Compound, Symmetry, System, Method, Remark, Result
InP, F-43m, "30° Shockley partial, Burgers vector 1/6⟨112⟩, line along ⟨110⟩, glide plane (111), core structure: glide set, with its core atoms paired along the line, dipole array with cores 20 Å apart", dielectric-dependent r²SCAN hybrid on r²SCAN geometries, the same calculation in HSE06 missed its lab check, "HOMO position above bulk Ev, both cores considered, bulk bandgap 1.5 eV 0.52 eV; E_LUMO − E_VBM(bulk), lowest over both cores (bulk Eg = 1.5 eV) 1.46 eV"
vacant O site near the boundary between Al2O3 and GaN(0001), -, "4.8 Å into amorphous Al2O3 from interface 1 (Ga face, (0001), of GaN), site bonded to 3 Al, EF at the GaN VBM, relative to O2 molecules", HISS, one site in one model; a lower structure may be missing; not checked against measurements, "formation energy, charge state +2 1.49 eV"
InGaZnO4, P2/m, "vacancy of Ga next to interstitial H, Ga and Zn ordered in rows, charge -1, spin 1/2, about C1 symmetry, nucleus: Zn with 4 O at 1.91 to 2.00 Å, 2.3 Å from the atom with the most spin", PBEsol on HSE06 geometries, this charge is never the stable one, CQ(⁶⁷Zn) -13.8 MHz; Voronoi atomic spin population ρ 0.048 electrons
As substituting for Si at the Σ5 (310)[001] symmetric tilt grain boundary in diamond-cubic Si, -, "substituting on the most open Si site, charge 0, one solute atom per 0.94 nm²", r2SCAN, "not checked against measurements; a carrier is delocalized, so it depends on the cell's size", E_seg relative to a substitutional site in bulk Si (negative if bound) 0.05 eV